Calculated properties

formula & symmetry & method & result & experimental value \\
\hline
actinium chloride & P6$_{3}$/m, #176 & DFT-r2SCAN & density 4.71 g cm⁻³; decomposition energy (negative if stable) -1463 meV/atom; crystal binding energy relative to isolated atoms 4.74 eV/atom & density = 4.81 g/cm³ (hexagonal, 293 K) \\
Au$_{3}$Na$_{2}$P$_{2}$Rb & R-3m, #166 & r2SCAN+rVV10 & density 7.00 g cm⁻³; decomposition energy (negative if stable) 2 meV/atom; crystal binding energy relative to isolated atoms 3.18 eV/atom & - \\
AsHSr & Cmcm, #63 & DFT-r2SCAN & density 4.47 g cm⁻³; decomposition energy (negative if stable) 71 meV/atom; N(E$_{F}$) 0.19 per eV per atom & - \\
La$_{4}$Sb$_{8}$Sn$_{3}$ & Amm2, #38 & r2SCAN+rVV10 & density 6.96 g cm⁻³; decomposition energy (negative if stable) -19 meV/atom; crystal binding energy relative to isolated atoms 4.17 eV/atom; N(E$_{F}$) 0.29 per eV per atom & - \\
C$_{3}$Ca$_{2}$SSr & P2$_{1}$, #4 & DFT-r2SCAN & density 3.07 g cm⁻³; decomposition energy (negative if stable) 78 meV/atom & - \\
AlWO4 & C2/m & r2SCAN+U & density 7.67 g cm⁻³; decomposition energy (negative if stable) -22 meV/atom & density = 7.69 g/cm³ (single crystal) \\
Cu$_{2}$LiPt$_{2}$ & R-3m, #166 & DFT-r2SCAN & density 13.10 g cm⁻³; decomposition energy (negative if stable) 61 meV/atom; crystal binding energy relative to isolated atoms 4.44 eV/atom; N(E$_{F}$) 0.30 per eV per atom & - \\
Nb$_{2}$PTe$_{2}$ & R-3m, #166 & r2SCAN+rVV10 & density 6.85 g cm⁻³; decomposition energy (negative if stable) 37 meV/atom; crystal binding energy relative to isolated atoms 5.16 eV/atom; N(E$_{F}$) 0.40 per eV per atom & - \\
GeH$_{2}$I$_{2}$ & Fmm2, #42 & r2SCAN+rVV10 & density 4.13 g cm⁻³; decomposition energy (negative if stable) 62 meV/atom; crystal binding energy relative to isolated atoms 2.45 eV/atom & - \\
BrSY & Pmmn, #59 & DFT-r2SCAN & density 3.59 g cm⁻³; decomposition energy (negative if stable) -17 meV/atom; crystal binding energy relative to isolated atoms 5.12 eV/atom & density = 3.79 g/cm³ (FeOCl type, X-ray density) \\
beta-tin monosulfide & - & vdW-DF3-opt2 & density 5.23 g cm⁻³; decomposition energy (negative if stable) 12 meV/atom & SnS (Pnma): density = 5.08 g/cm³ (288 to 298 K) \\
SrZr4(AsO4)6 & R-3 & DFT-r2SCAN & density 3.80 g cm⁻³; decomposition energy (negative if stable) -4 meV/atom; crystal binding energy relative to isolated atoms 5.47 eV/atom & - \\
KSr2TaO5 & Immm & r2SCAN+rVV10 & density 5.60 g cm⁻³; decomposition energy (negative if stable) 9 meV/atom; crystal binding energy relative to isolated atoms 6.09 eV/atom & - \\
Pd$_{2}$Te & P4/nmm, #129 & DFT-r2SCAN & density 10.14 g cm⁻³; crystal binding energy relative to isolated atoms 3.76 eV/atom; N(E$_{F}$) 0.527 per eV per atom & - \\
AlC$_{3}$NaSi$_{2}$ & P6$_{3}$/mmc, #194 & r2SCAN+rVV10 & density 2.97 g cm⁻³; decomposition energy (negative if stable) 157 meV/atom; crystal binding energy relative to isolated atoms 5.46 eV/atom & - \\
Ga$_{3}$Zr & Pm-3m, #221 & DFT-r2SCAN & density 7.29 g cm⁻³; decomposition energy (negative if stable) 40 meV/atom; crystal binding energy relative to isolated atoms 4.03 eV/atom; N(E$_{F}$) 0.36 per eV per atom & - \\
MgPdSn & F-43m, #216 & DFT-PBEsol & density 6.71 g cm⁻³; N(E$_{F}$) 0.43 per eV per atom & - \\
BiFS & Pnma, #62 & r2SCAN+rVV10 & density 7.71 g cm⁻³; decomposition energy (negative if stable) 3 meV/atom; crystal binding energy relative to isolated atoms 3.61 eV/atom & - \\
Cl$_{6}$K$_{2}$RbTb & R3, #146 & DFT-r2SCAN & density 2.65 g cm⁻³; decomposition energy (negative if stable) 19 meV/atom & - \\
BiO$_{3}$RbSr & P-3m1, #164 & DFT-r2SCAN & density 5.89 g cm⁻³; decomposition energy (negative if stable) -21 meV/atom; crystal binding energy relative to isolated atoms 4.21 eV/atom & - \\
BaHgSi & P6$_{3}$/mmc, #194 & DFT-r2SCAN & density 6.90 g cm⁻³; decomposition energy (negative if stable) 25 meV/atom; crystal binding energy relative to isolated atoms 2.88 eV/atom; N(E$_{F}$) 0.19 per eV per atom & - \\
SrAg2 & Imma & r2SCAN+rVV10 & density 6.73 g cm⁻³; decomposition energy (negative if stable) -45 meV/atom; crystal binding energy relative to isolated atoms 3.02 eV/atom; N(E$_{F}$) 0.34 per eV per atom & - \\
Tl3SeI & R-3 & r2SCAN+rVV10 & density 7.74 g cm⁻³; decomposition energy (negative if stable) 52 meV/atom; crystal binding energy relative to isolated atoms 2.75 eV/atom & - \\
BiO$_{6}$RbTi$_{2}$ & P4/mmm, #123 & r2SCAN+rVV10 & density 5.29 g cm⁻³; crystal binding energy relative to isolated atoms 5.67 eV/atom & - \\